CsYO2 (I-42d) | r2SCAN meta-GGA | net magnetization 0.00 μ_B/atom
KTaMoO6 (R3m) | DFT-LDA | theoretical direct band gap 1.40 eV
ScTc2 (Fd-3m) | r2SCAN meta-GGA | volume per atom 16.8 Å3/atom
LaIrP (I41md), compare: structure | DFT (PBE) | PBE-optimized volume 20.78 Å3/atom | formation energy ΔEf at the Perdew–Burke–Ernzerhof level -1.190 eV/atom